Computed values

Li2InSb (100) (Fm-3m) was studied in r²SCAN+rVV10, where its E_surf equals 0.44 J m-2.